Calculated properties

tetragonal BaO$_3$Ti (P4mm, #99), Au incorporated on the Ti sublattice ($\mathrm{Au_{Ti}}$) / HSE06 (remark: the perfect host is probably unstable at 0 K; spin-orbit coupling matters here, and is left out; less sure for a partly filled d or f shell; the host's gap is unsure) / transition level ε(+/-) measured from the VBM: 1.16 eV / transition level ε(+/-) measured down from the CBM: 2.19 eV / transition level ε(-/2-) measured from the VBM: 2.06 eV / transition level ε(-/2-) measured down from the CBM: 1.29 eV / transition level ε(2-/3-) measured from the VBM: 2.49 eV / transition level ε(2-/3-) measured down from the CBM: 0.85 eV
gaseous SeH(hmds), name: (bis(trimethylsilyl)amido)hydridoselenium / G0W0@ωB97X-D3(BJ)//ωB97X-D3(BJ) (remark: not checked against measurements) / binding energy of occupied level 13, counted from the highest, with levels of like energy grouped: 20.9 eV / binding energy of occupied level 14, counted from the highest, with levels of like energy grouped: 21.9 eV / binding energy of occupied level 15, counted from the highest, with levels of like energy grouped: 22.8 eV / binding energy of occupied level 16, counted from the highest, with levels of like energy grouped: 26.1 eV
Zr(NMe2)4 adsorbed on bare In0.5Ga0.5As(110), coverage 0.51 per nm², intact / RPBE-D3//r2SCAN+rVV10 (remark: the same calculation in r2SCAN+rVV10 missed its lab check; the alloy is an ordered stand-in) / adsorption energy, defined as E(adsorbate/surface) − E(surface) − E(free adsorbate): -1.53 eV
α-Al$_2$O$_3$, Na incorporated on the Al sublattice ($\mathrm{Na_{Al}}$), net spin 2 μB at charge +2 and 3 μB at charge +1, in a metastable form at charge +1 / HISS (remark: the spin is unsure; this method missed its lab check) / transition level ε(2+/+) measured from the VBM: 1.04 eV / transition level ε(2+/+) measured down from the CBM: 8.41 eV
amorphous gallium zinc oxide with an atomic Ga:Zn ratio of 1:5, O atom (bonded to 1 Ga and 3 Zn at 1.87 to 2.14 Å), defect-free, quenched sample 5 / r2SCAN with semicore states (remark: such values missed their lab check; a learned potential made the glass) / ¹⁷O C_Q: 2.31 MHz
the aqueous equilibrium [TiCl(H2O)5]²⁺ ⇌ [TiCl(OH)(H2O)4]⁺ + H⁺ / ωB97M-V/SMD//B3LYP-D4 with no outer waters and a literature proton hydration energy (remark: this method missed its lab check; the method's mean absolute error on like measurements is 4.1 log units) / pK_a at 25 °C: -4.1 / standard Gibbs free energy of reaction at 25 °C: -23.6 kJ mol⁻¹
CoSi$_2$ (Fm$\bar{3}$m, #225), Cd incorporated on the Co sublattice ($\mathrm{Cd_{Co}}$), rich limits set by the pure elements or spontaneous vacancies, ignoring other compounds / PBEsol on r2SCAN geometries (remark: not checked against measurements) / solution energy of Cd under Co-rich conditions, relative to bulk Cd: 3.94 eV / solution energy of Cd under Si-rich conditions, relative to bulk Cd: 2.20 eV
AlNi (Pm$\bar{3}$m, #221), in shear on (112) along [11-1], other stresses relaxed / r2SCAN (remark: past the first instability in r2SCAN) / interatomic distance of the most elongated Ni-Al neighbor pair at 14% applied shear strain: 2.574 Å / interatomic distance of the most elongated Ni-Al neighbor pair at 17.5% applied shear strain: 2.618 Å / interatomic distance of the most elongated Ni-Al neighbor pair at 21% applied shear strain: 2.671 Å / interatomic distance of the most elongated Ni-Al neighbor pair at 24.5% applied shear strain: 2.732 Å / interatomic distance of the most elongated Ni-Al neighbor pair at 28% applied shear strain: 2.799 Å / interatomic distance of the most elongated Ni-Al neighbor pair at 31.5% applied shear strain: 2.872 Å
hexagonal La$_2$O$_3$ (P$\bar{3}$m1, #164), Sr incorporated on the La sublattice complexed with a missing O atom ($\mathrm{Sr_{La}}$–$\mathrm{v_{O}}$), charge 0, spin 1/2, on the O site with 6 La at a mean 2.73 Å, about Cs symmetry, nucleus: La with 6 O at 2.30 to 2.72 Å, with the most spin / HSE06 (remark: the isotropic part lacks core polarization) / principal ¹³⁹La hyperfine coupling of smallest magnitude: 117 MHz / principal ¹³⁹La hyperfine coupling of second-largest magnitude: 118 MHz / ¹³⁹La A-tensor principal component (largest in magnitude): 187 MHz
Bi atom occupying an Ni site in amorphous Ni$_{55}$W$_{45}$, mean over sites / r2SCAN (remark: not checked against measurements; a learned potential made the glass) / substitution energy with bulk Bi and bulk Ni as reference states: 2.65 eV
α-quartz SiO$_2$(10$\bar{1}$0) at 7.6 vicinal silanol groups/nm², etch step (*O)Si(OH)3 + H2O(g) + H2O(g) → *OH + H2O(g) + Si(OH)4(g) (H2O breaking the last Si-O back bond, with a second H2O as the proton's relay; once the site has reacted with 2 H2O), 1.31 nm² cell / RPBE//r2SCAN+rVV10 (remark: r2SCAN+rVV10 missed its lab check on barriers; a higher saddle may lie on the way; other bonds change too) / ΔE‡ relative to the adsorbed reactants: 1.57 eV / relative TS energy (separated reactants = 0): 0.96 eV / energy barrier for the back reaction from the adsorbed product complex: 1.30 eV
hydroxylated monoclinic HfO$_2$($\bar{1}$11), with 2.3 terminal OH, 2.3 bridging OH and 2.3 H$_2$O per nm², reaction O-H* + MoO2Cl2 → O-MoO2Cl* + HCl (first ligand exchange), 1.31 nm² cell / r2SCAN+rVV10 (remark: other bonds change too) / ΔZPVE from isolated reactants to isolated products: -0.11 eV
4H-CSi, P incorporated on the Si sublattice complexed with vanadium incorporated on the Si sublattice, 4H polytype, charge +1, spin 1/2, on the quasi-cubic site of Si and the quasi-cubic site of Si, about C1 symmetry, nucleus: P with 4 C at 1.78 to 1.82 Å, part of the defect, 3.12 Å from the atom with the most spin / HSE06 / atomic spin population (Voronoi partitioning): 0.009 electrons / atomic s spin population ρ$_s$ (PAW sphere): 0.004 electrons / PAW-sphere p spin population of the atom: 0.007 electrons / d-orbital spin population in the atom's PAW sphere: -0.001 electrons
Cl on O's site in amorphous In-Ga oxide (In:Ga = 1:2), mean over sites / HISS (remark: a learned potential made the glass; not checked against measurements; some of its traps are shallow in r2SCAN, and may ionise in a larger cell) / transition level ε(+/-) measured down from the CBM: -0.27 eV
TiC/ZnO/TiC stack in short circuit ((0001)-oriented wurtzite film, Ti-terminated (111) electrodes), 8 cation planes thick, rock-salt TiC strained to fit the film, single domain / PBEsol on r2SCAN+rVV10 geometries (remark: not checked against measurements; the electrode is strained by up to 5.7%; an interface reacted; sensitive to the k-mesh; a band edge is near the Fermi level in r2SCAN+rVV10, so carriers may spill into the film) / E$_z$ in the film (+z along the out-of-plane polarization): 7.7 MV/cm
BaTiO$_3$(001) thin-film capacitor (polar tetragonal P4mm phase) with O-terminated IrO$_2$(110) electrodes at zero bias (short circuit), 11 cation planes thick, ending in TiO2, rutile IrO2 strained to fit the film, abrupt single-domain model, polarity named as it started, at the interface that the polarization points toward / r2SCAN+rVV10 (remark: not checked against measurements; the film didn't stay uniform, so its phase and any polarization are only the starting ones) / distance between the film's outermost cation plane and the first electrode plane: 1.63 Å / corrugation of the electrode plane nearest the film: 0.09 Å / total Bader charge in the interface-side half of the electrode slab: -0.96 e/nm² / average net Bader charge of the outermost O in the film: -1.13 e / furthest extent of the film's oxygen beyond its last cation layer towards the electrode: 0.83 Å
SiH$_4$ adsorbed on Si-terminated PtSi(011) (axes b < a < c) precovered with 17.7 Pt per nm², 1.58 nm² cell / RPBE//rev-vdW-DF2 (remark: the same calculation in rev-vdW-DF2 missed its lab check on clean surfaces; an adsorbed state may be short-lived; it may split as it lands) / energy of adsorption (negative = exothermic): 0.20 eV / ΔE$_{ads}$ relative to the clean surface (positive = weaker adsorption): 0.07 eV
(10$\bar{1}$3) symmetric tilt grain boundary about [1$\bar{2}$10] in h.c.p. Ru, pulled along its normal at 0 K with the lateral lattice held, 44-site bicrystal 2.7 Å across at its narrowest with boundaries 13 Å apart, 450 eV cutoff, strain counted from the clean bicrystal's length, tension positive / RPBE / σ$_{nn}$(ε = 0%): -0.4 GPa / σ$_{nn}$(ε = 3%): 14.0 GPa / σ$_{nn}$(ε = 6%): 24.7 GPa / σ$_{nn}$(ε = 9%): 31.7 GPa / σ$_{nn}$(ε = 10.5%): 33.6 GPa / σ$_{nn}$(ε = 11.25%): 31.7 GPa
amorphous indium gallium oxide with an atomic In:Ga ratio of 3:1, O atom (bonded to 4 In; 3.04 Å from the defect) at an O vacancy with one H 2.3 Å away (charge -1; as H on metal; the missing O was bonded to 4 In; the metals nearest to the vacant site are Ga at 1.6 Å, In at 2.2 Å, In at 2.3 Å, In at 2.6 Å and In at 3.7 Å) / HSE06 on r2SCAN geometries (remark: such values missed their lab check; a learned potential made the glass; it may ionize in a larger cell; metals trap two of the electrons, and in HSE06 such forms are almost never as stable as charge +1) / ¹⁷O C_Q: 1.66 MHz
vacancy-compensated Si-doped Al$_{0.75}$Sc$_{0.25}$N in the layered hexagonal phase, kept flat, with 6.25% Si and 2.08% vacancies per cation site, clamped to the wurtzite phase's (0001) plane at 0% biaxial strain, one quasi-random Al32Sc12Si3N48 cell / r2SCAN+rVV10 (remark: not checked against measurements) / unit-cell parameter a: 3.212 Å / lattice parameter c: 4.497 Å
aqueous conversion of [Sc(HSO4)(H2O)6]²⁺ (capped octahedral, singlet, ligand bound by 1 sulfuryl O, protonated at sulfuryl O) to [Sc(HSO4)(H2O)5]²⁺ (pentagonal bipyramidal, singlet, ligand bound by 2 sulfuryl O, protonated at sulfuryl O), balanced by liquid water; ligand, in any protonation state: sulfate / LC-ωPBE-D3(BJ)/SMD//B3LYP-D4 with no outer waters (remark: not checked against measurements) / standard-state Gibbs free energy change (25 °C): 1.5 kJ mol⁻¹
w-InN, Y incorporated on the In sublattice ($\mathrm{Y_{In}}$), neutral, 1e20 defects/cm³ / PBEsol (partly with r2SCAN force constants) + T-matrix and Boltzmann transport (remark: the same calculation in r2SCAN missed its lab check; the host's gap nearly or wholly closes in this functional) / lattice thermal conductivity perpendicular to the c axis at 300 K: 83.0 W/mK / phonon thermal conductivity parallel to the c-axis at T = 300 K: 84.9 W/mK
HfSiO4 (I41/amd), Sb on Hf's site, charge -2, spin 1/2, about D2d symmetry, nucleus: Si with 4 O at 1.61 to 1.63 Å, 3.66 Å from the atom with the most spin, mean of 4 alike / r2SCAN on HSE06 geometries (remark: this charge is never the stable one) / atomic spin population (Voronoi partitioning): 0.000 electrons
CH$_2$NH on θ-CuAl$_2$(101), Al/Cu termination / r2SCAN+rVV10//rev-vdW-DF2 (remark: the same calculation in rev-vdW-DF2 missed its lab check) / energy of adsorption (negative = exothermic): -1.87 eV / formation energy taking CH$_4$(g), NH$_3$(g) and H$_2$(g) as reference states: 0.81 eV
isolated Bi adatom on Mg(0001) / RPBE (remark: the same calculation in r2SCAN+rVV10 missed its lab check on barriers) / E$_a$ for hopping along the fast-diffusion direction: 0.080 eV
Ti_i in amorphous Al$_2$O$_3$, charge +3, mean over cells / r2SCAN (remark: a learned potential made the glass) / Bader charge of Ti at the transition state of migration: 1.93 e / net spin moment at the transition state of migration: 1 Bohr magnetons / closest-atom distance from Ti in the transition-state configuration for migration: 1.85 Å / network deformation energy of the glass in the activated state of the diffusion hop: 7.06 eV
AlCTi$_2$ (P6$_3$/mmc, #194), K diffusion via vacancies, on Al's site, paired with a vacancy of Al / optB86b-vdW on r2SCAN geometries (remark: not checked against measurements; a structure wasn't relaxed in its final electronic state) / solute–vacancy binding energy (positive = attractive): 0.24 eV
zinc-blende ZnS(110), with one H2S for each top Zn, a third of them split into SH and H, recoil ejection of H2S from the surface, kick along the outward normal to the group H2S as a whole, which has 1 S-Zn bond to the surface and whose S lies 0.76 Å below the highest atom, 1.22 nm² cell at 0 K / r2SCAN molecular dynamics (remark: not checked against measurements) / outward translational energy of desorbed H$_2$S (estimated, 0.8605 eV recoil): 0.03 eV / outward translational energy of desorbed H$_2$S (estimated, 0.9696 eV recoil): 0.12 eV / outward translational energy of desorbed H$_2$S (estimated, 1.616 eV recoil): 0.74 eV
BiSbTe$_3$ (P2/m, #10), Sc incorporated on the Sb sublattice ($\mathrm{Sc_{Sb}}$), an ordered alloy / r2SCAN+rVV10 with HSE06 band edges (remark: this method missed its lab check) / only stable charge state q: 0.00 e
Si$_{0.5}$Ge$_{0.5}$(100) surface with OH bound to the Si atom and H to the Ge atom of each dimer, on alternating sides of the row, Al atom (in C4H10Al; bonded to 2 C, and to O of the surface) of reacted AlEt3 (split into C4H11AlO (with OH from the slab, with no bond to the surface) and C2H5 (on Si)), coverage 0.82 per nm² / r2SCAN+rVV10 (remark: one random arrangement of the alloy; other products may be lower) / Al-C bond distance: 1.95 Å / interatomic distance of the Al-O bond (adsorbate to substrate): 1.73 Å / z − z(top heavy atom of the adsorbate-free surface): 2.2 Å
non-crystalline In–Ga–Zn oxide with [In]:[Ga]:[Zn] = 2:3:1, O atom (bonded to 1 In and 2 Ga; 3.48 Å from the defect) at interstitial H (charge -1; as a hydroxyl; nearest metals Ga at 2.3 Å, Zn at 2.5 Å, In at 2.6 Å, Ga at 3.1 Å and In at 3.1 Å) / LAK on r2SCAN geometries (remark: such values missed their lab check; a learned potential made the glass; metals trap two of the electrons, and in HSE06 such forms are almost never as stable as charge +1; includes a lasting rearrangement of the glass) / ¹⁷O C_Q: 4.74 MHz
amorphous indium zinc oxide with an atomic In:Zn ratio of 1:2, O atom (bonded to 1 In and 3 Zn; 3.45 Å from the defect) at interstitial H (charge -1; as a hydroxyl; nearest metals Zn at 2.5 Å, Zn at 2.6 Å, Zn at 2.6 Å, In at 2.7 Å and In at 2.7 Å) / HSE06 on r2SCAN geometries (remark: such values missed their lab check; a learned potential made the glass; it may ionize in a larger cell; metals trap two of the electrons, and in HSE06 such forms are almost never as stable as charge +1; includes a lasting rearrangement of the glass) / ¹⁷O C_Q: 3.91 MHz